DFT results

crystal	space group	case	functional	remark	result
diamond cubic Si	-	Pd_i defect, with 1 × 10²⁰ cm⁻³ of charge-neutral defects	HSE06 (partly with r2SCAN force constants) + T-matrix and Boltzmann transport	the same calculation in r2SCAN missed its lab check; rough, as an atom is too loosely held to be harmonic	LTC at 300 K with the defect modelled as massless and altering only the interatomic force constants 83.1 W/(m K)
GaInZnO4	#160	B_In defect, q=+3, 1 unpaired electron, B off its site, ordered cell, phonon–free-carrier scattering off, defect density 1×10²⁰ cm⁻³, directional average	PBEsol (partly with r2SCAN force constants) + T-matrix and Boltzmann transport	the same calculation in r2SCAN missed its lab check on dopants that give free carriers; the defect's scattering is probably a little low; leaves out scattering by the defect's spin or reorientation; the real, disordered material conducts heat much less well	κ_lat at 300 K with boundary scattering (L = 20 nm) 4.01 W/(m K); κ_lat at 300 K with boundary scattering (L = 100 nm) 6.03 W/(m K); κ_lat at 300 K with boundary scattering (L = 1000 nm) 9.35 W/(m K)
BN	#216	Si_i defect, q = +2, defect density 1×10²⁰ cm⁻³, without phonon-carrier scattering	HSE06 (partly with r2SCAN force constants) + T-matrix and Boltzmann transport	the same calculation in r2SCAN missed its lab check on dopants that give free carriers; the defect's scattering is probably a little low; from a small supercell, whose images affect the defect strongly	LTC at 300 K with the defect modelled as massless and altering only the interatomic force constants 260 W/(m K)
m-HfO2	-	P_O defect, three-coordinate oxygen site with phosphorus relaxed off center, charge state -1, defect density 1 × 10^20 cm^-3, without electron-phonon scattering, orientationally averaged	r2SCAN + T-matrix and Boltzmann transport	this method missed its lab check on dopants that give free carriers; the host's anharmonic force constants fit less well than usual	lattice thermal conductivity at 300 K with defect scattering from the mass difference only 12.9 W/(m K)
4H-SiC	-	Mo_Si defect, polytype 4H, Si k-site, defect charge +1, spin S = 1/2, no carrier-phonon scattering, orientational average	r2SCAN + T-matrix and Boltzmann transport	this method missed its lab check on dopants that give free carriers; the defect's scattering is probably a little low; leaves out scattering by the defect's spin or reorientation; rough, as its electronic state depends on the k-points	lattice contribution to the thermal conductivity at 300 K with 1 × 10¹⁷ defects per cm³ 424 W/(m K); phononic thermal conductivity at 300 K with 1 × 10¹⁸ defects per cubic centimeter 397 W/(m K); phononic thermal conductivity at 300 K with 1 × 10¹⁹ defects per cubic centimetre 303 W/(m K); lattice thermal conductivity κL (300 K, 1e20 defects/cm³) 160 W/(m K)
zinc-blende GeSi	-	Pt_i defect, modeled as ordered, uncharged defects at 1E20/cm³	PBEsol (partly with r2SCAN force constants) + T-matrix and Boltzmann transport	the same calculation in r2SCAN missed its lab check; may not be converged in the phonon mesh; from a small supercell, whose images affect the defect strongly; the real, disordered material conducts heat much less well; rough, as an atom is too loosely held to be harmonic	κ_lat at 300 K with boundary scattering (L = 20 nm) 6.14 W/(m K); κ_lat at 300 K with boundary scattering (L = 100 nm) 10.5 W/(m K); κ_lat at 300 K with boundary scattering (L = 1000 nm) 15.3 W/(m K)
β-Ga2O3	#12	Cr_Ga defect, octahedral Ga site, charge state +1, 2 unpaired electrons, no free-carrier scattering, 1×10²⁰ cm⁻³, direction-averaged	r2SCAN + T-matrix and Boltzmann transport	this method missed its lab check on dopants that give free carriers; the defect's scattering is probably a little low; leaves out scattering by the defect's spin or reorientation; the change in the bonds probably reaches beyond the atoms calculated	κ_lat at 300 K with boundary scattering (L = 20 nm) 5.66 W/(m K); κ_lat at 300 K with boundary scattering (L = 100 nm) 9.10 W/(m K); κ_lat at 300 K with boundary scattering (L = 1000 nm) 13.8 W/(m K)
beta-Si3N4	-	P_N defect, defect in charge state -2 on the 6h N site, P in off-site relaxation, free carriers not counted as phonon scatterers, 1×10²⁰ cm⁻³, directional average	HSE06 (partly with r2SCAN force constants) + T-matrix and Boltzmann transport	the same calculation in r2SCAN missed its lab check on dopants that give free carriers; the defect's scattering is probably a little low; this method makes the pure crystal's conductivity far too high	lattice thermal conductivity at 300 K with defect scattering from force-constant changes only 90.3 W/(m K)
wurtzite AlN	#186	Ta_Al defect, q = +1, S = 1/2, no electron-phonon scattering, defect density 1e20 cm⁻³, orientational average	PBEsol (partly with r2SCAN force constants) + T-matrix and Boltzmann transport	the same calculation in r2SCAN missed its lab check on dopants that give free carriers; the defect's scattering is probably a little low; leaves out scattering by the defect's spin or reorientation; from a small supercell, whose images affect the defect strongly; the force constants are rough; sensitive to a small gap between the defect's levels	lattice thermal conductivity at 300 K with defect scattering from force-constant changes only 153 W/(m K)
zinc-blende GaAs	#216	Ir_Ga defect, with 1 × 10²⁰ cm⁻³ of charge-neutral defects	PBEsol (partly with r2SCAN force constants) + T-matrix and Boltzmann transport	the same calculation in r2SCAN missed its lab check; rough, as its electronic state depends on the k-points; the force constants are rough; sensitive to a small gap between the defect's levels	κ_lat at 300 K with boundary scattering (L = 20 nm) 4.41 W/(m K); κ_lat at 300 K with boundary scattering (L = 100 nm) 7.32 W/(m K); κ_lat at 300 K with boundary scattering (L = 1000 nm) 9.92 W/(m K)
ZB InP	-	Al_i defect, defect charge +2, spin moment 1 μB, 1×10²⁰ defects per cm³, phonon-electron scattering not included	HSE06 (partly with r2SCAN force constants) + T-matrix and Boltzmann transport	the same calculation in r2SCAN missed its lab check on dopants that give free carriers; the defect's scattering is probably a little low; leaves out scattering by the defect's spin or reorientation	LTC at 300 K with the defect modelled as massless and altering only the interatomic force constants 30.7 W/(m K)
wurtzite InN	P63mc	Hf on In's site, charge +1, no free-carrier scattering, 1e20 defects/cm³, averaged over directions	HSE06 (partly with r2SCAN force constants) + T-matrix and Boltzmann transport	the same calculation in r2SCAN missed its lab check on dopants that give free carriers	lattice thermal conductivity at 300 K with defect scattering from the mass difference only 92.3 W/(m K)
monoclinic ZrO2	P21/c	Fe on Zr's site, charge -1, 5 unpaired electrons, no free-carrier scattering, 1e20 defects/cm³, averaged over directions	HSE06 (partly with r2SCAN force constants) + T-matrix and Boltzmann transport	the same calculation in r2SCAN missed its lab check on dopants that give free carriers; the defect's scattering is probably a little low; leaves out scattering by the defect's spin or reorientation; the host's anharmonic force constants fit less well than usual	κ_lat at 300 K with boundary scattering (L = 20 nm) 4.70 W/(m K); κ_lat at 300 K with boundary scattering (L = 100 nm) 6.59 W/(m K); κ_lat at 300 K with boundary scattering (L = 1000 nm) 8.47 W/(m K)
zinc-blende ZnSe	#216	P_Se defect, q = -1, defect density 1×10²⁰ cm⁻³, without phonon-carrier scattering	HSE06 (partly with r2SCAN force constants) + T-matrix and Boltzmann transport	the same calculation in r2SCAN missed its lab check on dopants that give free carriers; the defect's scattering is probably a little low	lattice thermal conductivity at 300 K with defect scattering from force-constant changes only 16.4 W/(m K)
wurtzite ZnO	P63mc	Cr on Zn's site, charge +2, 2 unpaired electrons, no free-carrier scattering, 1e20 defects/cm³, averaged over directions	HSE06 (partly with r2SCAN force constants) + T-matrix and Boltzmann transport	the same calculation in r2SCAN missed its lab check on dopants that give free carriers; the defect's scattering is probably a little low; leaves out scattering by the defect's spin or reorientation	lattice thermal conductivity at 300 K with defect scattering from force-constant changes only 40.5 W/(m K)
C	#227	La_C defect, 1 × 10²⁰ cm⁻³ neutral defects, each with 1 unpaired spin	PBEsol (partly with r2SCAN force constants) + T-matrix and Boltzmann transport	the same calculation in r2SCAN missed its lab check; leaves out scattering by the defect's spin or reorientation; rough, as its electronic state depends on the k-points; the force constants are rough; sensitive to a small gap between the defect's levels	κ_lat at 300 K with boundary scattering (L = 20 nm) 59.1 W/(m K); κ_lat at 300 K with boundary scattering (L = 100 nm) 145 W/(m K); κ_lat at 300 K with boundary scattering (L = 1000 nm) 244 W/(m K)
AlSb	#216	C_Al defect, q = -1, defect density 1×10²⁰ cm⁻³, without phonon-carrier scattering	r2SCAN + T-matrix and Boltzmann transport	this method missed its lab check on dopants that give free carriers	lattice thermal conductivity at 300 K with defect scattering from the mass difference only 59.6 W/(m K)
B1 MgO	-	As_Mg defect, charge-neutral, 1 unpaired spin	r2SCAN + T-matrix and Boltzmann transport	this method missed its lab check; leaves out scattering by the defect's spin or reorientation	lattice contribution to the thermal conductivity at 300 K with 1 × 10¹⁷ defects per cm³ 53.7 W/(m K); phononic thermal conductivity at 300 K with 1 × 10¹⁸ defects per cubic centimeter 53.3 W/(m K); phononic thermal conductivity at 300 K with 1 × 10¹⁹ defects per cubic centimetre 50.0 W/(m K); lattice thermal conductivity κL (300 K, 1e20 defects/cm³) 35.5 W/(m K); lattice thermal conductivity (LTC) with 1 × 10^21 defects/cm^3 at T = 300 K 14.2 W/(m K)
alpha-Al2O3	#167	Ni_i defect, neutral charge state, isotropic average	HSE06 (partly with r2SCAN force constants) + T-matrix and Boltzmann transport	the same calculation in r2SCAN missed its lab check	lattice contribution to the thermal conductivity at 300 K with 1 × 10¹⁷ defects per cm³ 37.3 W/(m K); phononic thermal conductivity at 300 K with 1 × 10¹⁸ defects per cubic centimeter 37.0 W/(m K); phononic thermal conductivity at 300 K with 1 × 10¹⁹ defects per cubic centimetre 34.7 W/(m K); lattice thermal conductivity κL (300 K, 1e20 defects/cm³) 24.4 W/(m K); lattice thermal conductivity (LTC) with 1 × 10^21 defects/cm^3 at T = 300 K 9.61 W/(m K)
alpha-BeO	-	As_i defect, q = +3, defect density 1×10²⁰ cm⁻³, without phonon-carrier scattering	r2SCAN + T-matrix and Boltzmann transport	this method missed its lab check on dopants that give free carriers; the defect's scattering is probably a little low	300 K lattice thermal conductivity k⊥c 90.1 W/(m K); phonon thermal conductivity parallel to the c-axis at T = 300 K 92.1 W/(m K)
zinc-blende InAs	#216	W_In defect, 1 × 10^20 defects per cm^3, each with charge +1 and 2 unpaired electrons, no phonon scattering by free carriers	r2SCAN + T-matrix and Boltzmann transport	this method missed its lab check on dopants that give free carriers; the defect's scattering is probably a little low; leaves out scattering by the defect's spin or reorientation; the host's gap nearly or wholly closes in this functional	κ_lat at 300 K with boundary scattering (L = 20 nm) 2.86 W/(m K); κ_lat at 300 K with boundary scattering (L = 100 nm) 6.07 W/(m K); κ_lat at 300 K with boundary scattering (L = 1000 nm) 12.0 W/(m K)
zinc-blende AlP	-	Zn_i defect, q = +2, defect density 1×10²⁰ cm⁻³, without phonon-carrier scattering	HSE06 (partly with r2SCAN force constants) + T-matrix and Boltzmann transport	the same calculation in r2SCAN missed its lab check on dopants that give free carriers; the defect's scattering is probably a little low	LTC at 300 K with the defect modelled as massless and altering only the interatomic force constants 70.8 W/(m K)
cubic BAs	F-43m	Ni on B's site, charge +1, no free-carrier scattering	PBEsol (partly with r2SCAN force constants) + T-matrix and Boltzmann transport	the same calculation in r2SCAN missed its lab check on dopants that give free carriers; rough, as its electronic state depends on the k-points; the force constants are rough; sensitive to a small gap between the defect's levels	lattice contribution to the thermal conductivity at 300 K with 1 × 10¹⁷ defects per cm³ 1220 W/(m K); phononic thermal conductivity at 300 K with 1 × 10¹⁸ defects per cubic centimeter 985 W/(m K); phononic thermal conductivity at 300 K with 1 × 10¹⁹ defects per cubic centimetre 395 W/(m K); lattice thermal conductivity κL (300 K, 1e20 defects/cm³) 90.3 W/(m K)
cubic AlAs	-	Ta_Al defect, q = +2, defect density 1×10²⁰ cm⁻³, without phonon-carrier scattering	PBEsol (partly with r2SCAN force constants) + T-matrix and Boltzmann transport	the same calculation in r2SCAN missed its lab check on dopants that give free carriers; the defect's scattering is probably a little low; from a small supercell, whose images affect the defect strongly	κ_lat at 300 K with boundary scattering (L = 20 nm) 5.29 W/(m K); κ_lat at 300 K with boundary scattering (L = 100 nm) 9.33 W/(m K); κ_lat at 300 K with boundary scattering (L = 1000 nm) 14.2 W/(m K)
c-In2O3	-	Er incorporated on the In sublattice, In site with C2 symmetry, charge state +2, free-carrier scattering neglected, defect concentration 1 × 10²⁰ cm⁻³	PBEsol (partly with r2SCAN force constants) + T-matrix and Boltzmann transport	the same calculation in r2SCAN missed its lab check on dopants that give free carriers; the defect's scattering is probably a little low	κ_lat at 300 K with boundary scattering (L = 20 nm) 3.11 W/(m K); κ_lat at 300 K with boundary scattering (L = 100 nm) 4.91 W/(m K); κ_lat at 300 K with boundary scattering (L = 1000 nm) 8.13 W/(m K)
zinc-blende ZnTe	-	O_Te defect, 1 x 10^20 uncharged defects per cm³, oxygen relaxed away from the ideal site	HSE06 (partly with r2SCAN force constants) + T-matrix and Boltzmann transport	the same calculation in r2SCAN missed its lab check	lattice thermal conductivity at 300 K with defect scattering from the mass difference only 14.6 W/(m K); lattice thermal conductivity at 300 K with defect scattering from force-constant changes only 7.76 W/(m K)
tetragonal GeO2	-	C_O defect, q = -1, S = 1/2, no electron-phonon scattering, orientational average	r2SCAN + T-matrix and Boltzmann transport	this method missed its lab check on dopants that give free carriers; the defect's scattering is probably a little low; leaves out scattering by the defect's spin or reorientation	lattice contribution to the thermal conductivity at 300 K with 1 × 10¹⁷ defects per cm³ 53.5 W/(m K); phononic thermal conductivity at 300 K with 1 × 10¹⁸ defects per cubic centimeter 53.5 W/(m K); phononic thermal conductivity at 300 K with 1 × 10¹⁹ defects per cubic centimetre 53.0 W/(m K); lattice thermal conductivity κL (300 K, 1e20 defects/cm³) 48.9 W/(m K); lattice thermal conductivity (LTC) with 1 × 10^21 defects/cm^3 at T = 300 K 33.3 W/(m K)
zinc-blende GaSb	-	Sn_Sb defect, q = -1, defect density 1×10²⁰ cm⁻³, without phonon-carrier scattering	PBEsol (partly with r2SCAN force constants) + T-matrix and Boltzmann transport	the same calculation in r2SCAN missed its lab check on dopants that give free carriers; the defect's scattering is probably a little low; the host's gap nearly or wholly closes in this functional	lattice thermal conductivity at 300 K with defect scattering from force-constant changes only 25.8 W/(m K)
diamond-cubic Ge	-	Ir_Ge defect, q = -1, defect density 1×10²⁰ cm⁻³, without phonon-carrier scattering	r2SCAN + T-matrix and Boltzmann transport	this method missed its lab check on dopants that give free carriers; rough, as its electronic state depends on the k-points	κ_lat at 300 K with boundary scattering (L = 20 nm) 6.20 W/(m K); κ_lat at 300 K with boundary scattering (L = 100 nm) 10.7 W/(m K); κ_lat at 300 K with boundary scattering (L = 1000 nm) 14.2 W/(m K)